First-principles data

With optB88-vdW//r2SCAN+rVV10, we obtain for the reaction Ti(NMe2)4 → C8H23N4Ti* + H* (by C-H scission; Ti(NMe2)4 = tetrakis(dimethylamido)titanium) at a full inhibitor layer of acetylacetone (enol) (bound by Hacac → C5H7O2* + ½ H2; 2.5 per nm²) on pristine Ru(0001) (slab cell with a surface area of 1.57 nm²) (remark: not checked against measurements; a product has no bond to the surface, and might desorb; the inhibitors move aside, over an unknown barrier) an E(adsorbed products) − E(separated reactants) of -0.06 eV. Calculations on the etch step (*O)SiCl3 + HCl(g) + H2O(g) → *OH + H2O(g) + SiCl4(g) (HCl breaking the last Si-O back bond, with H2O as the proton's relay; once the site has reacted with 1 HCl) on SiO₂(0001) (α-quartz, 9.7 geminal SiOH/nm²) (1.44 nm² slab model) with rev-vdW-DF2//r2SCAN+rVV10 (remark: not checked against measurements) yield an energy of the separated products relative to the separated reactants of -0.08 eV, an energy change on forming the adsorbed products from the separated reactants of -0.73 eV and a total desorption energy of the two gaseous products of 0.65 eV. With RPBE//rev-vdW-DF2, we obtain for conversion of surface-bound cyclo[C(O)CH₂CHCHCHCHCHCH] to cyclo[C(O)CHCHCHCHCHCHCH] by O adatoms, with OH* as co-product, on Cu(111) (remark: not checked against measurements) a reaction energy for separately adsorbed reactants and products of -0.30 eV. With rev-vdW-DF2, we obtain for the reaction CH3CHCH2* → CH3CCH2* + H* on Mo(110) (remark: not checked against measurements) a reaction energy for separately adsorbed reactants and products of -0.52 eV. Calculations on the reaction Ir(cyclo[C(CHCH3)CHCHCHCH])* → Ir* + cyclo[C(CHCH3)CHCHCHCH]* on Ir(111) precovered with 5.8 O per nm² (lateral cell area: 1.03 nm²) with optB88-vdW//rev-vdW-DF2 (remark: this method puts whole depositions too far uphill) yield a reaction energy for separately adsorbed reactants and products of -0.23 eV. With r2SCAN+rVV10, we obtain for the reaction Mo(CO)6 → Mo(CO)5* + CO* at a full inhibitor layer of 1,3-dimethylimidazol-2-ylidene (bound by IMe → C5H7N2* + ½ H2; 3.4 per nm²) on pristine W(110) (slab cell with a surface area of 1.48 nm²) (remark: not checked against measurements; other bonds change too) an E(adsorbed products) − E(separated reactants) of -2.96 eV. Calculations on the etch step F2(g) → F (on a further Si) + F (on its neighbour Si), with the surface's Si-Si parted (the first reaction of F2 near the Si-Si dimer bond of (*Si)2(*SiH)SiH; doped with P; P in place of a subsurface Si, two bonds from the site) on Si(100)-(2×1) slab fully H-capped at the dimers, one H per dimer atom (A = 1.18 nm² per surface cell) with rev-vdW-DF2//r2SCAN+rVV10 (remark: not checked against measurements; the path was followed in a higher electronic state) yield an E(product) − E(separated reactants) of -5.81 eV. With RPBE//rev-vdW-DF2, we obtain for the reaction TiCl4* + Si* → TiCl3* + SiCl* on Si-terminated C49-TiSi2(021) (axes a < c < b) (remark: this method puts whole depositions too far uphill; the surface itself rearranges) a reaction energy for separately adsorbed reactants and products of -0.39 eV. Calculations on the elementary step SiIOCH(CH₂N(CH₃)₂)(CH₃)* → dmap* + SiI* on NiSi(111) with Ni/Si termination (dmap: 1-dimethylamino-2-propoxide) with r2SCAN+rVV10//rev-vdW-DF2 (remark: not checked against measurements) yield a reaction energy for separately adsorbed reactants and products of -1.04 eV. Calculations on the reaction Co(Me-amd)* → Co(CH3NC(CH2)NCH3)* + H* on Si-terminated CoSi2(111) (Me-amd: N,N'-dimethylacetamidinate) with r2SCAN+rVV10//rev-vdW-DF2 (remark: this method puts whole depositions too far uphill) yield a reaction energy for separately adsorbed reactants and products of 0.62 eV. Calculations on MoO₂* → MoO* + O* on the Si-terminated Mo₃Si(110) surface with r2SCAN+rVV10//rev-vdW-DF2 (remark: this method puts whole depositions too far uphill) yield a reaction energy for separately adsorbed reactants and products of 0.90 eV. With RPBE//rev-vdW-DF2, we obtain for the reaction Ti(CH3CH(CH3)O)2(NH2)* → Ti(CH3CH(CH3)O)2(NH)* + H* on N/Ti-terminated TiN(100) (remark: this method puts whole depositions too far uphill) a reaction energy for separately adsorbed reactants and products of 0.44 eV.